Simulation summary

Compound  Space group  Case  Method  Remark  Result
single W-for-Si substitution 2.8 Å deep in the Si/Ti-terminated C54-TiSi2(131) slab  -  crystal axes a, b, c in order of increasing length  rev-vdW-DF2  this method missed its lab check on pure metals  substitution energy (W taken from solid W, Si returned to solid Si) 1.57 eV; segregation energy (from the like site 4.6 Å deep, negative if this site is favored) -0.42 eV
reaction HfHCpCl* → HfHCl* + (Cp)* on Hf/N-terminated HfN(100)  -  -  harmonic transition-state theory on optB88-vdW//rev-vdW-DF2  the same calculation in rev-vdW-DF2 missed its lab check on barriers; close to its periodic image, so may depend on the cell's size; a much lower path may exist; DFT didn't follow the whole path  log10 of the forward rate constant in s⁻¹ (200 °C) -1.5; log10 of the forward rate constant in s⁻¹ (300 °C) 1.1; log10 of the forward rate constant in s⁻¹ (400 °C) 2.9; log10 of the backward rate constant in s⁻¹ (300 °C, per site at unit coverages) 6.7
amorphous Y2O3  -  reaction Y-O + HBr → Y-Br + H-O of one molecule with one Y-O bond, at one 2.28 Å bond picked for a low transition state and for a low product, with the attacked Y bonded to 5 O, and the leaving O to 4 Y at angles of 92°, 92° and 132° to the bond  r²SCAN on r²SCAN+rVV10 geometries  the same calculation in r2SCAN+rVV10 missed its lab check on reaction energies; a learned potential made the glass; other bonds change too; the search is unsure in glasses with a metal; the molecule falls apart with no barrier; the attacked bond doesn't fully break; includes a lasting rearrangement of the glass  reaction energy (from the free gas and the empty glass, negative if favourable) -1.25 eV
4H-SiC  P63mc  Mg on Si's site next to Sc on Si's site, 4H polytype, charge -1, spin 1, on the hexagonal site of Si and the quasi-cubic site of Si, about C1 symmetry, nucleus: Sc with 4 C at 2.10 to 2.18 Å, part of the defect, 2.1 Å from the atom with the most spin  PBEsol on HSE06 geometries  not checked against measurements; the ground state is unsure  quadrupole coupling eQVzz/h of ⁴⁵Sc 9.00 MHz
low-cristobalite SiO2(101) (single-silanol coverage: 4.9 nm⁻²)  -  band of the O-H stretch of weakly hydrogen-bonded OH bonded to Si (the lower in wavenumber of 2 such; 2 modes per cell) at the reacting site before the step O-H* + SiMe3(OEt) → O-SiMe2(OEt)* + CH4, simulation cell of 1.6 nm²  DFT-PBEsol  -  mean length of the stretching bonds 0.985 Å
gas-phase dissociation TaCl3(OH)⁻ → TaCl2(OH)⁻ (rearranged) + Cl  -  -  ωB97M-V//ωB97X-D3(BJ)  not checked against measurements; spin-contaminated  dissociation energy at 0 K 4.99 eV
AlN (wurtzite, overall cation-site occupancy: Mg 12.5%, Zr 12.5%, dopants only in every other basal plane)  -  Al36Mg6Zr6N48 cell at zero stress, uniform ferroelectric switching through the h-BN-like structure  r²SCAN+rVV10  this method missed its lab check; real films switch at far lower fields  intrinsic coercive field from the path's steepest slope (forward) 22.9 MV/cm; intrinsic coercive field from the path's steepest slope (backward) 22.9 MV/cm
amorphous oxide of In and Zn in the atomic ratio 5:1  -  In atom (bonded to 5 O at 2.04 to 2.24 Å), pristine, quenched model 4  HSE06 on r²SCAN geometries  such values missed their lab check, which had only other elements; a learned potential made the glass  quadrupole coupling C_Q of ¹¹⁵In 99 MHz
monoclinic zirconium oxide  P21/c, No. 14  Zr self-interstitial, spin-polarized, total moment 1 μB at charge state +1 and 0 μB at charge state 0  DD-r²SCAN  such values missed their lab check  relaxation energy (charge +1, from the geometry of charge 0) 0.66 eV; Huang Rhys factor (charge +1, from the geometry of charge 0) 16; effective phonon energy (charge +1, along the +1/0 configuration coordinate) 30 meV; relaxation energy (charge 0, from the geometry of charge +1) 0.60 eV; Huang Rhys factor (charge 0, from the geometry of charge +1) 15; effective phonon energy (charge 0, along the +1/0 configuration coordinate) 28 meV
(Sr, W) co-doped monoclinic ZrO2 (P21/c) with 6.25% Sr and 6.25% W on the cation sites  -  stress-free, Zr28Sr2W2O64 SQS supercell, one configuration  DFT-PBEsol  -  mean static permittivity (at fixed strain) 22.6; lowest principal static permittivity (at fixed strain) 18.3; middle principal static permittivity (at fixed strain) 23.9; highest principal static permittivity (at fixed strain) 25.7
monoclinic hafnium dioxide  P21/c, No. 14  C–vacancy defect pair (C_O–V_O), first O site 4-coordinate by Hf, mean 2.20 Å, second O site 3-coordinate by Hf, mean 2.08 Å, spin-only moments 1 μB (charge +1) and 0 μB (charge 0)  DD-r²SCAN  one charge is never the lowest (negative U); the host also self-traps holes; from an extrapolated curve; such barriers missed their lab check, and real ones can be far lower  classical capture barrier from the configuration-coordinate curves (hole capture at charge 0) 0.96 eV
exchange reaction BBr3(g) + Al(C2H5)3(g) → BBr2CH2CH3(g) + Al(C2H5)2Br(g)  -  -  r²SCAN-D4//ωB97X-D3(BJ)  not checked against measurements  activation enthalpy at 298 K (from separated reactants, singlet path) -5.9 kJ/mol
clean (111) surface of rhodium  -  O atom (bonded to N) of intact adsorbed Co(CO)3(NO), coverage 1.01 × 10¹⁴ cm⁻²  r²SCAN on r²SCAN+rVV10 geometries  at best metastable, as a reacted form is lower; a charge-transfer final state, so the main line may lie higher  Bader charge of O (with the core hole, counting its charge) -0.44 e; adsorbate's gain of Bader electrons with the core hole (which overstates the charge transfer) 0.96
CoAl(110) slab with one Nb atom substituted at the Co site 2.1 Å below its Al/Co-terminated surface  -  -  rev-vdW-DF2  run without spin, though it may be magnetic  height of Nb above the clean surface's top atoms -1.64 Å; displacement of Nb from the lattice site 0.50 Å; distance from Nb to the nearest Co 2.37 Å; distance from Nb to the nearest Al 2.64 Å; Bader charge of Nb 0.21 e; largest displacement of a host atom 0.57 Å
Cu (copper)  Fm-3m, No. 225  decohesion at a (111) layer of tin atoms substituting for copper, Sn coverage 6.03 atoms nm⁻² or 1 per 3 primitive 1×1 cells, no net cell charge, cleavage through a 2.06 Å interlayer gap, Sn on the relaxed free surface after separation  DFT-r2SCAN  -  work function (of the face with Sn) 4.29 eV
amorphous In-Ga oxide (In:Ga = 1:1)  -  Ga atom (with a share of the trapped electrons; neighbours O at 1.91, 1.93 and 1.94 Å; nearest metal Ga at 2.45 Å; 1.86 Å from the defect) at an O vacancy (charge 0; the missing O was bonded to 3 Ga; nearest metals Ga at 1.4 Å, Ga at 1.9 Å, Ga at 2.3 Å, In at 3.4 Å and Ga at 3.7 Å)  LAK on r²SCAN geometries  such values missed their lab check; a learned potential made the glass  quadrupole coupling C_Q of ⁷¹Ga -24.3 MHz; field-gradient asymmetry η 0.49
one chlorine atom introduced into the amorphous Ta50N32O18 structure  -  averaged over cells  DFT-r2SCAN  not checked against measurements; a cell of the glass isn't fully settled; the settled glass's own saddles weren't calculated, which makes the barrier unsure; a most stable site has a host atom moved to another place, and a lower one may have been missed; an unconverged hop may be higher; leaves out a cell with no converged saddle; a learned potential made the glass  zero-point correction to the activation energy of diffusion 0.00 eV
deprotonation of [Ru(C10H13N2O8)(H2O)] to [Ru(C10H12N2O8)(H2O)]⁻ and H⁺ in aqueous solution  -  ligand, in any protonation state: ethylenediaminetetraacetate  PBE0-D3(BJ)/SMD//B3LYP-D4 with 12 explicit outer waters  the same calculation in ωB97M-V/SMD missed its lab check; the method's mean absolute error on like measurements is 2.2 log units; a structure keeps a stray imaginary mode  pKa at 25 °C -0.5
NiSi2  Fm-3m  Bi on Ni's site, rich limits set by the pure elements or spontaneous vacancies, ignoring other compounds  RPBE on r²SCAN geometries  not checked against measurements  solution energy (Ni-rich, Bi from bulk Bi) 6.46 eV; solution energy (Si-rich, Bi from bulk Bi) 5.53 eV
an O vacancy near the interface of orthorhombic HfO2(100) on amorphous Al2O3  -  2.8 Å into the orthorhombic HfO2 from interface 2, at a site bonded to 4 Hf  HISS  one site in one model; a metastable level in HSE06; a nearby site is lower; a lower state of another sort isn't counted; the same calculation in HSE06 missed its lab check  transition level above valence band of orthorhombic HfO2 (+2/+1) 4.43 eV
interstitial H in amorphous In-Ti oxide (In:Ti = 5:1)  -  155-atom sample no. 5, Fermi level at the conduction band minimum, against ½H2  HISS  a learned potential made the glass; the activation energy is too high, to judge by measurements on In-Ga-Zn oxides  lowest formation energy plus long-range migration barrier (charge +1) 0.66 eV
B1 magnesium monoxide  -  substitutional vanadium on the Mg site, spin-polarized, total moment 0 μB at charge state +3 and 1 μB at charge state +2  DFT-HSE06  the carrier changes its orbital on the way; such barriers missed their lab check, and real ones can be far lower  classical capture barrier from the configuration-coordinate curves (hole capture at charge +2) 0.10 eV; Marcus capture barrier (hole capture at charge +2) 0.10 eV
aqueous-phase hydrolysis of the Mo-O linkage by H3O⁺ in the MoO2(OH)-OMoO2OH cluster representing MoO3  -  4 more waters included explicitly, 1 mol dm⁻³ etchant, proceeds by hydrolysis  PBE0-D3(BJ)/SMD//B3LYP-D4  this method missed its lab check; includes the metal's uptake of water; the metal may hold too few waters; forms with a further bridge, which can be much lower, were left out  Gibbs energy of the reactant complex relative to the separated reactants (25 °C) 34.5 kJ/mol; Gibbs energy of the transition state relative to the separated reactants (Mo-O breaks, 25 °C) 65.5 kJ/mol; Gibbs energy of the product complex relative to the separated reactants (25 °C) 36.7 kJ/mol
N-incorporated SiO2 on the polar surfaces of 4H-SiC  -  Al on Si's site with added H (charge 0; 1.5 Å into the 4H-SiC from the interface at the Si face (0001) of 4H-SiC; nearest its centre are C at 0.9 Å, H at 2.0 Å and Al at 2.0 Å) in a stack  PBEsol on HSE06 geometries  atoms' shifts narrowly missed their lab check; one small model of the interface  initial-state C 1s binding-energy shift caused by the defect (one atom 0.9 Å from the defect's centre) -0.05 eV; initial-state Si 2p binding-energy shift caused by the defect (one atom 2.0 Å from the defect's centre) 0.06 eV; initial-state Si 2p binding-energy shift caused by the defect (mean over 2 atoms 2.1 Å from the defect's centre) 0.10 eV; initial-state C 1s binding-energy shift caused by the defect (one atom 3.0 Å from the defect's centre, the lower in value of 2 sorts there) -0.44 eV; initial-state C 1s binding-energy shift caused by the defect (one atom 3.0 Å from the defect's centre, the higher in value of 2 sorts there) -0.36 eV; initial-state C 1s binding-energy shift caused by the defect (one atom 3.1 Å from the defect's centre) -0.49 eV
H⁺ dissociation from aqueous [Au(SO4)(H2O)]⁻ to form [Au(SO4)(OH)]²⁻  -  ligand, in any protonation state: sulfate  r²SCAN-D4/SMD//B3LYP-D4 with 12 explicit outer waters  the same calculation in ωB97M-V/SMD missed its lab check; the method's mean absolute error on like measurements is 2.6 log units  pKa at 25 °C 8.0
zinc-doped γ-InSe, R3m, with Zn substituting for 6.25% of the In atoms (1.1×10²¹ /cm³)  -  bulk layered crystal, periodic neutral dopants, site beside 3 Se and 1 In (lower half of its layer, along z), undoped r2SCAN+rVV10 lattice, site symmetry 3m, no SOC  r²SCAN on r²SCAN+rVV10 geometries  not checked against measurements; another form is close in energy, and other methods may prefer it  magnetic moment per dopant 0.31 μB; magnetic moment on Zn 0.01 μB; magnetic moment on Zn's neighbors 0.09 μB
gaseous WF6(thf)  -  name: hexafluoro(tetrahydrofuran)tungsten  binary-encounter-Bethe (BEB) theory on Hartree-Fock orbitals with an ωB97M-V threshold  not checked against measurements  total electron-impact ionization cross section at 12 eV 0.0753 Å²; total electron-impact ionization cross section at 15 eV 0.441 Å²; total electron-impact ionization cross section at 20 eV 2.56 Å²; total electron-impact ionization cross section at 30 eV 8.51 Å²; total electron-impact ionization cross section at 50 eV 15.1 Å²; total electron-impact ionization cross section at 70 eV 17.7 Å²
α-beryllium monoxide  -  N interstitial, in the q = -1 charge state  PBEsol (partly with r²SCAN force constants) + T-matrix  not checked against measurements; the defect's scattering is probably a little low; a charged defect's resonance can depend on the cell's size  lowest resonant phonon-scattering frequency (sharp or broad, from the scattering phase shifts) 5.8 THz
Nb in place of one Ni atom 4.2 Å below the Al/Ni-terminated NiAl(110) surface  -  -  r²SCAN+rVV10 on rescaled rev-vdW-DF2 geometries  the same calculation in rev-vdW-DF2 missed its lab check on pure metals  substitution energy (Nb taken from solid Nb, Ni returned to ferromagnetic solid Ni) 2.48 eV
zincblende boron nitride  -  substitutional Cu on the B site, charge 0, spin 1, about C2v symmetry, nucleus: N with 4 B at 1.54 to 1.57 Å, 3.93 Å from the atom with the most spin, mean of 4 alike  r²SCAN on HSE06 geometries  in a test radical the isotropic part was over 25% off the all-electron value  isotropic ¹⁴N hyperfine coupling a 1.86 MHz; axial ¹⁴N hyperfine coupling b (A∥ = a + 2b) 0.58 MHz
aqueous cleavage of the Si-H bond of Si-H at a corner of a ten-atom cage cut from silicon and capped with H, as on a (111) face (a cluster model of silicon) by F⁻ with NH4⁺  -  associative mechanism, not the lowest pathway located, 3 additional explicit waters, preformed etchant complex at 1 mol/L  ωB97M-V/C-PCM//B3LYP-D4  this method missed its lab check; rough, as a constrained structure stands in for a saddle  Gibbs energy barrier at 25 °C (largest rise from the reactants or any minimum reached first) 143.7 kJ/mol
the reaction CH3N* → CH2N* + H* on Pt(111)  -  -  harmonic transition-state theory on r²SCAN+rVV10//rev-vdW-DF2  the same calculation in rev-vdW-DF2 missed its lab check on barriers  log10 of the forward rate constant in s⁻¹ (200 °C) 3.0; log10 of the forward rate constant in s⁻¹ (300 °C) 4.8; log10 of the forward rate constant in s⁻¹ (400 °C) 6.0; log10 of the backward rate constant in s⁻¹ (300 °C, per site at unit coverages) 4.0